DFT results

r2SCAN+rVV10 with HSE06 band edges predicts that I-42d CuInSe2(110) on P-4m2 InGaP2(100) [zincblende (110)] (remark: not checked against measurements) has a valence-band edge of CuInSe2 above that of InGaP2 of 0.12 eV and a conduction-band edge of CuInSe2 above that of InGaP2 of -0.92 eV. r2SCAN+rVV10 with HSE06 band edges gives scandium(III) selenide (001) covered by potassium sulfate (001) a valence-band edge of K2SO4 above that of Sc2Se3 of -2.52 eV and a conduction-band edge of K2SO4 above that of Sc2Se3 of 3.81 eV. r2SCAN+rVV10 with HSE06 band edges predicts that P3121 Te(10-10) on P63/mmc MoSe2(0001) has a valence-band edge of Te above that of MoSe2 of 0.68 eV and a conduction-band edge of Te above that of MoSe2 of -0.31 eV. r2SCAN+rVV10 with HSE06 band edges predicts that SnF3(100) covered by YCuO2(11-22) has a valence-band edge of YCuO2 above that of SnF3 of 1.78 eV and a conduction-band edge of YCuO2 above that of SnF3 of 1.74 eV.